Simulation summary

## BN [F-43m], interstitial N, charge 0, spin 1/2, about D2 symmetry, nucleus: B with 4 N at 1.56 to 1.58 Å, 2.87 Å from the atom with the most spin, mean of 4 alike
r2SCAN on HSE06 geometries results
remark: in a test radical the isotropic part was over 25% off the all-electron value
isotropic component of the boron-11 hyperfine interaction: -0.33 MHz
¹¹B anisotropic hyperfine constant b (A∥ = a + 2b): 0.70 MHz